(0 1 0)-oriented CuGeP3Si surface (space group Cm, monoclinic), 5.6 Å thick film; HSE06; calculated energy band gap 0.00 eV
(1 1 0)-oriented IrMnTiZn surface (space group F-43m, cubic), 6.3 Å thick film; r²SCAN+rVV10 (remark: doubtful); surface energy 2.15 J/m²
(1 0 0)-oriented Ba2CdSb2 surface (space group Cmc21, orthorhombic), 9.7 Å thick film; HSE06; surface energy 0.64 J/m²
Al2As3In4P3 (space group P3m1, trigonal), silicon substitutional on aluminum (site 1 of 2), 1 of 8 replaced; r²SCAN+rVV10; substitution energy 2.00 eV
AlHfPd6 (space group P4/mmm, tetragonal), silver substitutional on palladium (next to 4 Hf and 8 Pd), 1 of 24 replaced; HSE06 (remark: doubtful); DOS near E_F (about ±0.4 eV) 0.179 states/eV per atom
CsUCuS3 (space group Cmcm), N substituting for S (6-fold site), 1 in 18; optB88-vdW; DOS near E_F (about ±0.4 eV) 0.757 states/eV per atom; spin polarization around the Fermi energy 95.01 %; net μ_spin per cell 11 μ_B; largest on-site spin moment 2.003 μ_B
InPd3Sc4 (space group R-3m, rhombohedral), neutral antisite palladium on the indium sublattice, periodic cell with 32 atoms; PBEsol; DOS near E_F (about ±0.4 eV) 0.734 states/eV per atom
(1 0 0)-oriented Br4Cs2Mg surface (space group I4/mmm, tetragonal), 13.4 Å thick film; r²SCAN+SOC; calculated energy band gap 3.94 eV